Si at the Σ7 symmetric tilt grain boundary of bcc Mo with boundary plane (321) and tilt axis [-111] (substituting for Mo 1.8 Å from the boundary plane, one solute atom per 0.93 nm²) was studied in r²SCAN (remark: this method missed its lab check), where its impurity segregation energy with respect to the substitutional position in bulk Mo (negative = attractive) equals -0.92 eV.